First-principles data

formula & symmetry & case & theory & surface energy [J/m²] \\
\hline
Ga8Al3 & C2/m & (100) surface, 12.8 Å film & r2SCAN & 0.58 \\
Zr$_{3}$O(10$\bar{1}$0) surface & R$\bar{3}$c, #167 & film thickness 8.1 Å & PBEsol & 2.02 \\